Computed values

formula  space group  system  method  remark  result
clean (0001) face of α-phase Al$_{2}$O$_{3}$  -  band of the Si-O stretch of O bonded to three Al and Si (mixed with the skeletal bend at Al bonded to six O; symmetric Al-O stretch of O bonded to three Al and Si; one mode per cell) at the reacting site after the step SiMe3(NMe2) → SiMe3* + NMe2*, 1.4 nm² per periodic cell  r2SCAN+rVV10  not checked against measurements; the product may have lower forms; less sure, as it couples to atoms that were held  infrared band strength per cell for out-of-plane polarisation 150 km/mol
F at the fcc Ir Σ7 (321)[$\bar{1}$11] symmetric tilt GB  -  A = 0.83 nm² per solute  DFT (r2SCAN)  only its sign was checked against measurements  change in ideal work of separation per segregant atom, Rice-Wang thermodynamic model, segregant at its most favourable site on either fracture surface (negative if embrittling) -3.28 eV; work of separation with solute minus that without, per area (solute at the most stable site of either fracture surface) -0.63 J m-2
Si-substituted HfO$_{2}$ (monoclinic, P21/c) with a Si cation fraction of 6.25%  -  in-plane cell vectors of the polar phase's (001) plane scaled by -3% biaxial strain, own orientation of lowest energy, one special quasi-random Hf$_{30}$Si$_{2}$O$_{64}$ cell  DFT (r2SCAN)  not checked against measurements  average clamped static dielectric constant 18.0; clamped out-of-plane static dielectric constant with the long axis normal to the film and the 2-fold axis in-plane 15.4; average high-frequency dielectric constant ε$_{∞}$ 4.52; lowest principal static dielectric constant at constant strain 15.2; ε$_{2}$^S (static, ε$_{1}$^S ≤ ε$_{2}$^S ≤ ε$_{3}$^S, principal values) 18.7; ε$_{max}$^S (static, largest principal value) 20.1
t-phase ZrO$_{2}$ (space group P42/nmc) with 18.8 cation% Ti  -  zero external stress, random alloy modelled by one Zr$_{26}$Ti$_{6}$O$_{64}$ SQS  HSE06 on r2SCAN+rVV10 geometries  not checked against measurements; the tetragonal cell is distorted, and is tetragonal only on average  calculated VBM–CBM gap (counting any defect levels) 4.67 eV
the reaction CH3CH2C* → CH3CHC* + H* on Si-terminated ZrSi2(021) (axes c < a < b)  -  -  RPBE//rev-vdW-DF2  -  forward barrier E$_{a}$,fwd, referenced to the adsorbed reactant 0.98 eV
polar orthorhombic (Pca21) HfO2  -  (101) film at -1% biaxial strain, uniform polarization reversal through the tetragonal structure  DFT (LDA)  not checked against measurements  polarization switching barrier 83.9 meV per formula unit; P$_{s}$ along c (ΔP/2) 58.9 μC cm⁻²
the reaction C2H5* → C2H4* + H* on Mo(321)  -  -  rev-vdW-DF2  -  stretched C-H bond length in the TS geometry (bond breaking) 1.54 angstrom; ν$_{imag}$ of the transition state (magnitude, slab frozen) 842 cm^-1; net adsorbate charge at the transition state from Bader analysis -0.59 e; zero-point energy correction to the forward activation energy -0.12 eV
polar dissociation of an isolated CrF$_{2}$ molecule to CrF⁺ and F⁻ by electron impact  -  -  PBE0-D3(BJ)//ωB97X-D3(BJ)  not checked against measurements  thermochemical threshold E$_{th}$(0 K) 9.91 eV
aqueous conversion of [CuO(H2O)4]⁺ (square pyramidal, triplet) to [Cu(OH)2(H2O)3]⁺ (square pyramidal, singlet)  -  mass-balanced with liquid-phase water  PBE0-D3(BJ)/SMD//B3LYP-D4 with no outer waters  not checked against measurements  ΔG°(25 °C) 11.1 kJ/mol
rutile SnO$_{2}$  -  $\mathrm{Al_{Sn}}$ center, charge state -1  DFT (r2SCAN)  -  shortest Al–O distance around Al (×4) 1.96 angstrom; Al–O stretching force constant for the 4 nearest O neighbors 2.1 eV/Å²; 5th to 6th shortest Al–O interatomic distance 1.98 angstrom; Al–O stretching force constant for the 5th to 6th nearest O atoms 1.0 eV/Å²
reaction Sc(Me-amd)3(g) + 3/2 [AlI3]2(g) + 3 H2(g) → Al3Sc(s) + 3 CH3CHNCH3(g) + 3 HCN(g) + 9 HI(g)  -  Me-amd: N,N'-dimethylacetamidinate  RPBE//rev-vdW-DF2  this method missed its lab check, putting depositions too far uphill  electronic reaction energy ΔE$_{r}$ 15.36 eV; reaction Gibbs energy at 200 °C with all gaseous species at partial pressures of 1 bar 7.61 eV; reaction Gibbs energy at 300 °C with all gaseous species at partial pressures of 1 bar 6.21 eV; reaction Gibbs energy at 400 °C with all gaseous species at partial pressures of 1 bar 4.83 eV
gas-phase ScBr$_{3}$···Si$_{2}$H$_{6}$ adduct formed prior to ligand exchange to ScHBr$_{2}$ and SiH$_{3}$SiH$_{2}$Br  -  spin-zero state  ωB97X-D3(BJ)  -  entropy change from the isolated reactants at 298 K and 1 bar -149.3 J/(mol K); Sc–Si distance for the extra bond between the two reactants 2.89 angstrom; Mayer bond order of the additional Sc–Si bond between the two reactants 0.29; Sc–H distance for the extra bond between the two reactants 2.27 angstrom; Mayer bond order of the additional Sc–H bond between the two reactants 0.16; net Hirshfeld charge on the first reactant moiety -0.21 e
amorphous In-Zn oxide (In:Zn = 1:3)  -  O atom (bonded to 1 In and 3 Zn; 3.14 Å from the defect) at an O vacancy holding one H (charge +1; as H on metal; the missing O was bonded to 4 Zn; nearest metals Zn at 1.7 Å, Zn at 2.0 Å, Zn at 2.4 Å, Zn at 2.6 Å and Zn at 3.4 Å)  DFT (r2SCAN)  not checked against measurements; a learned potential made the glass; includes a lasting rearrangement of the glass; without the cell's charged background, about 0.2 eV higher per unit of positive charge; with the core hole its sign may differ  initial-state O 1s binding energy relative to the average for oxygen in the defect-free film 0.33 eV; defect-induced initial-state shift in the O 1s binding energy of the same atom 0.07 eV
bare W(110)  -  surface W atom (bonded to H and 10 W, and to Si of the adsorbate; 0.1 Å above the adsorbate-free surface's top heavy atom; one of 3 alike) beside reacted SiH4 (split into SiH3 (on W) and H (on W)), coverage 0.88 per nm²  RPBE ΔSCF on r2SCAN+rVV10 geometries  its lab check passed, but had no case like this; other products may be lower  binding energy E$_{b}$ of the tungsten 4f7/2 level with respect to the Fermi energy after calibration to one experimental line 31.13 eV; W 4f7/2 binding energy shift relative to the substrate peak -0.26 eV
B_Co in CoAl(110) (Al/Co-terminated, site depth 0.2 Å)  -  -  r2SCAN+rVV10 on rescaled rev-vdW-DF2 geometries  the same calculation in rev-vdW-DF2 missed its lab check on pure metals; the slab may have a lower magnetic state; reference state: run without spin, though it may be magnetic  energy of segregation from the corresponding site 4.1 Å deep to this site (negative if favorable) -1.65 eV
gas-phase addition reaction of MoO$_{2}$I$_{2}$ with SiH$_{2}$Cl$_{2}$ giving MoO(SiH$_{2}$ClO)ClI$_{2}$  -  -  ωB97M-V//ωB97X-D3(BJ)  not checked against measurements  enthalpic barrier at 298 K from infinitely separated reactants along the singlet reaction path 75.4 kJ/mol
one O2 molecule on free-standing monolayer 1H-MoS2 with one S vacancy in the upper face  -  -  HSE06-D3(BJ) on r2SCAN+rVV10 geometries  r2SCAN+rVV10 missed its lab check on the few such cases measured; bonds of the sheet break open; one such state, which may not be the lowest  energy relative to the free gas (dissociated and chemisorbed) -3.34 eV
amorphous In-Ga-Zn oxide (In:Ga:Zn = 3:2:1)  -  In atom (neighbours O at 2.09, 2.10, 2.13, 2.15, 2.42 and 2.51 Å; nearest metal Ga at 3.09 Å; 2.32 Å from the defect) at an O vacancy (charge +1; the missing O was bonded to 2 In and 2 Ga; nearest metals In at 2.1 Å, Ga at 2.3 Å, In at 2.3 Å, Ga at 2.4 Å and In at 3.0 Å)  DFT (r2SCAN)  not checked against measurements; a learned potential made the glass; it may ionize in a larger cell; this method's Ga and In couplings were 30 to 70% too small in two measured radicals; the isotropic part lacks core polarization; this form is never the stable one in HSE06  ¹¹⁵In hyperfine tensor average (A$_{xx}$ + A$_{yy}$ + A$_{zz}$)/3 160 MHz; principal value of A(¹¹⁵In) with the smallest magnitude 160 MHz; middle eigenvalue of the In-115 hyperfine matrix (ordered by magnitude) 160 MHz; ¹¹⁵In hyperfine interaction along the principal axis of strongest coupling 162 MHz
zinc-blende SiGe  F$\bar{4}$3m  $\mathrm{Pt_{Si}}$ center, chemically ordered alloy, total spin moment of 1 μ_B in the -1 charge state and 0 μ_B in the -2 charge state  DD-r2SCAN  the same atoms are lower as another defect; the spin is unsure; such values missed their lab check  E$_{opt}$ (vertical), electron photoionization to the conduction band from charge -2 0.16 eV; vertical emission energy for radiative hole capture at charge state -2 0.94 eV
C(ads) on HfN(100), Hf/N-terminated  -  -  rev-vdW-DF2  the program warned about an electronic state  shortest C–N bond length between adsorbate and surface 1.41 angstrom; shortest C–Hf bond length between adsorbate and surface 2.50 angstrom
a-SiC:H with 42 at.% H (modeled as Si$_{40}$C$_{44}$H$_{60}$)  -  reaction Si-H + H2 → Si-H + H2 of one molecule with one Si-H bond, at one 1.49 Å bond picked for a low transition state, with the attacked Si bonded to 1 H and 3 C, and the leaving H to 1 Si, before the molecule comes  r2SCAN+rVV10  the glass is a bond-switching model  net Bader charge of the silicon atom under attack 2.71 e; AIM charge on the departing hydrogen atom -0.67 e
asymmetric 40.5° grain boundary (5 -14 3)/(-5 -13 6) (Σ23) in CsCl-type NiAl  -  -  RPBE  not checked against measurements  grain-boundary energy γ$_{GB}$ 1.14 J m-2
SiO$_{2}$ on the (0001) and (000-1) surfaces of 4H-SiC  -  O atom (bonded to 2 Si at 1.58 to 1.84 Å with an angle of 115°; 1.8 Å from the defect's centre; 3.0 Å into the amorphous SiO2 from the interface at the Si face (0001) of 4H-SiC) at a Si dangling bond (backed by three O) (charge -1; 4.7 Å into the amorphous SiO2 from the interface at the Si face (0001) of 4H-SiC) in a stack  HSE06 ΔSCF  atoms' shifts narrowly missed their lab check; one small model of the interface  O 1s core-level shift (CLS) referenced to the same atom in the defect-free cell -2.51 eV
cluster of 4 Al atoms on the bare InP(110) surface  -  lowest-energy structure found, unreacted with the surface  DFT (PBEsol)  the same calculation in r2SCAN+rVV10 missed its lab check; may include a change of the surface itself; rests on an intact structure that is metastable against reacting with the surface; the flat form isn't level  binding energy per atom relative to isolated adatoms (positive = bound) 0.43 eV; single-atom removal energy, referenced to an isolated adatom on the surface 0.81 eV; formation energy per atom with respect to bulk metal 0.69 eV; per-atom atomization energy of the supported cluster, to free atoms and the bare surface 3.12 eV; fragmentation energy, N → 2 + 2 atoms, both fragments adsorbed 1.19 eV